Simulation summary

formula  symmetry  case  functional  remark  result
Cl-adsorbed InP(110) (θ = 16.3 Cl/nm², initially adsorbate-free surface)  -  reaction 1/2 Cl2(g) → Cl(surface), 1.47 nm² cell  HSE06//r²SCAN+rVV10  r2SCAN+rVV10 missed its lab check on metals; a rebuilt layer, which a real surface needn't reach  mean reaction energy (from zero up to this coverage) -1.34 eV; mean reaction energy (from 12.2 per nm² up to this coverage) -0.97 eV
freestanding 2H-WSe2 (monolayer, 2% biaxial compressive strain) with one W interstitial inside the sheet  -  -  r²SCAN+rVV10+SOC  the same atoms are lower as another defect; such values missed their lab check  transition level above valence band (+2/+1) -0.42 eV; transition level below conduction band (+2/+1) 1.84 eV; transition level relative to the vacuum level (+2/+1) -5.45 eV; transition level above valence band (+1/0) -0.08 eV; transition level below conduction band (+1/0) 1.50 eV; transition level relative to the vacuum level (+1/0) -5.10 eV
carbon  Fd-3m, no. 227  brittle cleavage parallel to the (111) crystallographic plane, cut between atomic planes 1.54 Å apart  r²SCAN  -  density of broken bonds 18.2 per nm²; longitudinal elastic stiffness along the plane's normal 1240 GPa
beryllium-doped InP (F-43m) with a dopant concentration of 3.1×10²⁰ atoms/cm³ (1.56% of the indium replaced)  -  periodic array of neutral dopants, at the undoped r2SCAN+rVV10 lattice  r²SCAN  not checked against measurements  change from spin-orbit coupling in the Fermi level's depth in the band (undoped host with as many holes in rigid bands) 0.025 eV
H-occupied O vacancy in amorphous Ga-Zn oxide with Ga:Zn = 1:1  -  charge -1, with H bonded to Ga at 1.57 Å, Ga at 2.02 Å, and 2.21 Å from the nearest O  r²SCAN  a learned potential made the glass; this method's wavenumbers just missed their lab check  highest harmonic wavenumber of H 1937 cm-1; Bader charge of H -0.45 e
bare monoclinic HfO2(-111)  -  ordered monolayer of the amine C10H6F17N (R-NH2 → RNH2*, R = 1H,1H,2H,2H-perfluorodecyl), 2.29 molecules per nm², 1 per cell  rev-vdW-DF2  -  number of gauche bonds in the tails 0 per cell; mean number of bonds to the surface 1 per molecule; bond length from the molecule's N to the surface's Hf 2.37 Å
cristobalite-like germanium diselenide  I-42d, no. 122  Ge-site Mo (Mo_Ge), in the growth that favours it most, with chemical potentials relative to the elements of -1.42 eV for Mo and -0.06 eV for Ge  r²SCAN+rVV10 with HSE06 band edges  an unsure finite-size correction; not checked against measurements  formation energy with Fermi level at valence band top (charge -4) 10.70 eV
InGaZnO4 with an amorphous structure  -  O atom (bonded to 1 In and 2 Ga; 2.73 Å from the defect) at interstitial H (charge -1; as H on metal; nearest metals Zn at 1.6 Å, Ga at 1.8 Å, Ga at 2.7 Å, In at 3.1 Å and Ga at 3.3 Å)  r²SCAN  such values missed their lab check; a learned potential made the glass; usually not the lowest form at this charge  quadrupole coupling C_Q of ¹⁷O 4.87 MHz; field-gradient asymmetry η 0.61
monoclinic ZrO2  P21/c  vacancy of O, in its lowest form at each charge  HSE  the supercell may bias an open shell's anisotropy; not checked against measurements  change in formation energy at a hydrostatic volume change of -1.5% (charge +1, Fermi level at the valence band top) -29 meV; change in formation energy at a hydrostatic volume change of +1.5% (charge +1, Fermi level at the valence band top) 14 meV; change in formation energy at -2% biaxial strain in the (001) plane (charge +1, Fermi level at the valence band top) -159 meV; change in formation energy at +2% biaxial strain in the (001) plane (charge +1, Fermi level at the valence band top) 41 meV; change in formation energy at -1% strain under uniaxial stress along [100] (charge +1, Fermi level at the valence band top) -32 meV; change in formation energy at +1% strain under uniaxial stress along [100] (charge +1, Fermi level at the valence band top) 28 meV
wurtzite aluminum nitride  -  N on the Al site (N_Al), charge +3, spin 1/2, about Cs symmetry, nucleus: Al with 4 N at 1.88 to 1.91 Å, 3.37 Å from the atom with the most spin  DD-PBE0 on HSE06 geometries  the isotropic part lacks core polarization  isotropic ²⁷Al hyperfine coupling a 0.73 MHz; axial ²⁷Al hyperfine coupling b (A∥ = a + 2b) 0.60 MHz
a Si dangling bond (backed by two Ge and one O) with added H near the interface of HfO2/SiO2 on Si0.75Ge0.25(001) strained to Si  -  0.4 Å into the Si0.75Ge0.25 from interface 4, the lower (001) face of Si0.75Ge0.25 against SiO2  HSE  one site in one model; a lower structure may be missing; this method missed its lab check  binding energy (positive if bound) relative to interstitial H 6.6 Å into the Si0.75Ge0.25 (Fermi level at the VBM of Si0.75Ge0.25) 2.45 eV; binding energy (positive if bound) relative to interstitial H 6.6 Å into the Si0.75Ge0.25 (Fermi level at mid-gap of Si0.75Ge0.25) 2.91 eV; binding energy (positive if bound) relative to interstitial H 6.6 Å into the Si0.75Ge0.25 (Fermi level at the CBM of Si0.75Ge0.25) 2.32 eV
aqueous cleavage of the Si-O bond of SiF3-OPO(OH)2 (a cluster model of phosphosilicate glass) by HF with H3O⁺  -  3 further explicit waters, etchant at 1 mol/L, its parts already together, associative path  ωB97M-V/SMD//B3LYP-D4  this method missed its lab check  Gibbs energy of the product complex relative to the separated reactants (25 °C) -17.3 kJ/mol